First-principles data

At the rev-vdW-DF2 level, substitutional Nb at the Ir site 0.8 Å below the Si-terminated IrSi(011) surface (axes b < a < c) shows a height of Nb above the clean surface's top atoms of -0.70 Å, a displacement of Nb from the lattice site of 0.28 Å, a distance from Nb to the nearest Si of 2.55 Å, a distance from Nb to the nearest Ir of 2.65 Å, a Bader charge of Nb of 1.15 e and a largest displacement of a host atom of 0.38 Å.